Computed values

LAK ΔSCF on r2SCAN geometries predicts that a Ti atom (bonded to 5 N at 2.05 to 2.16 Å and 1 Cl at 2.43 Å; bonded to the added Cl; in the electrode's outer plane) at interstitial Cl (2.3 Å into the amorphous HfO2 from the electrode's outer plane) in a stack of TiN(001)–amorphous HfO2–TiN(001) junction with O added at an areal density of 5.2 nm⁻² (remark: atoms' shifts narrowly missed their lab check; one small model of the interface; the stack has a lower, rebuilt form; includes a wider rearrangement of the stack) has a Ti 2p CLS vs. the same atom with the defect absent of -0.18 eV.
PBEsol ΔSCF on r2SCAN geometries predicts that a H(i)-V(Ti) pair in rutile titanium dioxide (charge -3, atom: Ti with 6 O at 1.81 to 2.11 Å, 2.8 Å from the defect) (remark: such values missed their lab check, which had only other elements) has a change in titanium 2p binding energy from its perfect-crystal value of -0.36 eV.